First-principles data

CoCp adsorbed on Si-terminated CoSi2(111) precovered with 2.0 Co(Cp) per nm² (1.49 nm² cell) was studied in rev-vdW-DF2 (remark: this method missed its lab check on clean surfaces), where its formation energy (against Co(s), CH4(g) and H2(g)) equals 4.56 eV.
F on O's site in amorphous In-Ga-Zn oxide (In:Ga:Zn = 1:2:1) (at an O site originally bonded to Ga at 1.84 Å, Ga at 1.87 Å, Zn at 2.33 Å, Fermi level at the conduction band minimum, against ½F2 and ½O2) was studied in HISS (remark: a learned potential made the glass; not checked against measurements; one site in one model; includes a lasting rearrangement of the glass), where its formation energy (charge -1) equals 0.15 eV.
SiH2 adsorbed on Si-terminated C49-TiSi2(021) (axes a < c < b) was studied in RPBE//rev-vdW-DF2 (remark: the same calculation in rev-vdW-DF2 missed its lab check), where its formation energy (against SiH4(g) and H2(g)) equals -0.12 eV.
Ga replacing Hf near the interface of an amorphous HfO2 layer on amorphous InGaZn4O7 (0.7 Å into the amorphous HfO2 from interface 1, at a site bonded to 5 O, Fermi level at the VBM of amorphous InGaZn4O7, against α-Ga and hcp Hf) was studied in HISS (remark: one site in one model; a hybrid's energy for a metal is a doubtful reference; not checked against measurements), where its formation energy (charge +1) equals 4.68 eV, its formation energy (charge 0) equals 6.78 eV and its formation energy (charge -1) equals 8.24 eV.
Within HSE06, interstitial H near the interface of HfO2 on Si(001) (2.2 Å into the amorphous HfO2 from interface 1, the upper (001) face of Si against HfO2, bonded to 1 O at charge +1, bonded to 1 Hf + 1 Si at charge -1, Fermi level at the VBM of Si, against H2 molecules) (remark: one site in one model; not checked against measurements) is found to have a formation energy (charge +1) of -0.96 eV.
Within HISS, the O-site F dopant in amorphous InGaZnO (In/Ga/Zn = 3/2/1) (replacing O that had bonds to Ga (1.87 Å), Zn (2.04 and 2.09 Å) and In (2.10 Å), n-type limit (EF at CBM), ½F2 and ½O2 reservoirs) (remark: a learned potential made the glass; not checked against measurements; one site in one model) is found to have a formation energy (charge +1) of -0.15 eV and a formation energy (charge -1) of 1.18 eV.
the O-site N dopant in amorphous InGaZnO (In/Ga/Zn = 3/1/1) (site: O, original bonds: In 2.12/2.24/2.34/2.37 Å, Fermi level: CBM, reference states: ½N2 and ½O2) was studied in HISS (remark: a learned potential made the glass; not checked against measurements, and a related check on crystals missed; one site in one model), where its formation energy (charge -1) equals 3.91 eV.
SiH2/W(110) was studied in r²SCAN+rVV10//rev-vdW-DF2 (remark: the same calculation in rev-vdW-DF2 missed its lab check), where its formation energy (against SiH4(g) and H2(g)) equals -2.27 eV.